First-principles data

* MnTiHfPb₃O₉ (P3m1): r2SCAN energy of formation -2.38 eV per atom
* CSe2 (P42/mnm), at 1 GPa: HISS (remark: doubtful) mean electron mass 0.79 electron masses